Computed values

Calculations on amorphous AlSrLaON (34 at.% Al, 6.8 at.% Sr, 4.5 at.% La, 35 at.% O and 19.7 at.% N) with r2SCAN+rVV10 (remark: a learned potential made the glass; this method failed its lab check; its conductivities tend to be low) yield a thermal conductivity at 100 K from Allen-Feldman theory of 0.395 W/mK, a thermal conductivity at 150 K from Allen-Feldman theory of 0.601 W/mK, a thermal conductivity at 200 K from Allen-Feldman theory of 0.755 W/mK, a thermal conductivity at 250 K from Allen-Feldman theory of 0.867 W/mK, a thermal conductivity at 400 K from Allen-Feldman theory of 1.05 W/mK and a thermal conductivity at 500 K from Allen-Feldman theory of 1.11 W/mK.